First-principles data

Formula  Case  Functional  Remark  Oxygen-17 quadrupolar coupling C_Q [MHz]
a-InGaZnO₄  O atom (bonded to 1 In, 1 Ga and 2 Zn; 3.50 Å from the defect) at an O vacancy holding two H (charge +2; as one H on metal and a hydroxyl; the missing O was bonded to 2 In, 1 Ga and 1 Zn; nearest metals Ga at 2.0 Å, In at 2.2 Å, Zn at 2.5 Å, In at 2.5 Å and Zn at 3.2 Å)  HSE06 on r²SCAN geometries  such values missed their lab check; a learned potential made the glass  1.51